Simulation summary

[HSE06+D3(BJ)] POFCl2 (P21/c): lowest optical-branch frequency at the BZ center (negative for an imaginary mode) = 25.78 cm^-1
[HSE06 hybrid DFT] hexagonal AuRh₃ (No. 187), cell parameters taken from IrRh₃: computed bandgap energy = 0.00 eV